| Compound | Symmetry | Theory | Remark | Result |
|---|---|---|---|---|
| hexagonal Cs3FBr2 | P-6m2 | r2SCAN meta-GGA | doubtful | hole mass (harmonic mean over directions) 3.433 m_e |
| tetragonal GeBiSbS4 | I-4m2 | PET-OMat-S (machine-learned potential) | without LO-TO splitting | highest zone-center phonon frequency 224 cm-1 |